First-principles data

| Compound | Case | Theory | Remark | Result |
|---|---|---|---|---|
| reaction TaF* → Ta* + F* on N-terminated ε-TaN(10-11) | - | rev-vdW-DF2 | - | Ta-F separation at the saddle point for the dissociating bond 2.55 Å; abs(ν$_{imag}$) at the TS, rigid slab 150 cm^-1; net atomic Bader charges summed over the adsorbate in the transition state 0.32 e; ZPE(TS) − ZPE(reactant state) -0.02 eV |
| an adlayer of CH on Si-terminated tetragonal WSi2(112) | 1.24 nm² cell | optB88-vdW//rev-vdW-DF2 | not checked against measurements | adlayer formation energy per adsorbate at 0.8/nm², with gaseous CH$_4$ and H$_2$ as reference states 0.75 eV; adlayer formation energy per adsorbate at 3.2/nm², with gaseous CH$_4$ and H$_2$ as reference states 0.83 eV; adlayer formation energy per adsorbate at 9.6/nm², with gaseous CH$_4$ and H$_2$ as reference states 1.29 eV |